First-principles data

Task: estimate the HSE06 result for Na₂SiMoN₄ [I-4, tetragonal] (lattice parameters set to Na₂GeMoN₄ values).
Answer: elastic Debye temperature 530.8 K

Task: estimate the HSE06 result for Cr2Mo5 [C2/m].
Answer: elastic Debye temperature 510.5 K

Q: What does PBEsol give for Al₆Nb [C2/m, monoclinic]?
A: The elastic Debye temperature is 428.4 K.

Task: estimate the r²SCAN result for LaKS₂ [R-3m, rhombohedral].
Answer: elastic Debye temperature 286.6 K

Q: What does BLYP give for L12 Pt₃Mn?
A: The elastic Debye temperature is 246.3 K.

Q: What does PBEsol give for Sn₂CuAuPd₄ [Pmmm, orthorhombic]?
A: The elastic Debye temperature is 232.2 K.

Task: estimate the PBEsol result for SnInIrCa [Cmc2₁, orthorhombic] (at 2 GPa).
Answer: elastic Debye temperature 259.6 K

Q: What does PBEsol give for ZnSnO3 [R32]?
A: The elastic Debye temperature is 430.2 K.

Q: What does PET-OMat-S (machine-learned potential) give for RhCa₂ [I4/mcm, tetragonal]?
A: The elastic Debye temperature is 250.1 K.

Task: estimate the HSE06 result for SnNiAu₂ [P4/mmm, tetragonal].
Answer: elastic Debye temperature 150.2 K

Q: What does PBEsol give for Be₂Si₂P₃As [C2, monoclinic]?
A: The elastic Debye temperature is 608.4 K and the hole mass (harmonic mean over directions) is 0.312 m_e.

Task: estimate the PET-OMAD-S (machine-learned potential) result for GaAlBP3 [Cm].
Answer: elastic Debye temperature 546.2 K

Task: estimate the PBEsol result for SnMnF₆ [P-1, triclinic].
Answer: elastic Debye temperature 285.1 K

Task: estimate the PBEsol result for Ca₃SeO₆ [R-3, rhombohedral].
Answer: elastic Debye temperature 544.5 K

Task: estimate the PET-OMAD-S (machine-learned potential) result for VPO5 [C2/c].
Answer: elastic Debye temperature 564.0 K

Q: What does PET-OMat-S (machine-learned potential) give for V₂ScB₆ [P6/mmm, hexagonal] (ordered P6/mmm structure with 42% unlike-atom pairs)?
A: The elastic Debye temperature is 1125 K.

Task: estimate the r²SCAN result for CdCs₂ClI₃ [Immm, orthorhombic].
Answer: elastic Debye temperature 102.9 K

Q: What does PBEsol give for CdK₂Cl₄ [C2/m, monoclinic]?
A: The elastic Debye temperature is 195.8 K.

Task: estimate the r²SCAN result for HfIr [P4/mmm].
Answer: elastic Debye temperature 260.4 K

Task: estimate the PET-OMat-S (machine-learned potential) result for SnGeSi3 [Imm2].
Answer: elastic Debye temperature 388.3 K

Q: What does EAM (force field) give for AgTi [R-3m, rhombohedral]?
A: The elastic Debye temperature is 265.8 K.

Q: What does PBEsol give for Mg4ZnSeTe4 [Cm]?
A: The elastic Debye temperature is 197.4 K.

Task: estimate the PBEsol result for IrCaSr₂S₆ [P2₁/c, monoclinic].
Answer: elastic Debye temperature 273.9 K

Q: What does PBEsol give for CoW₅Ta₆ [Immm, orthorhombic]?
A: The elastic Debye temperature is 322.7 K.